Calculated properties

## zinc-blende CuCl(110) surface in F-43m, No. 216, 5.6 Å film
DFT (PBE) results
IP: 5.56 eV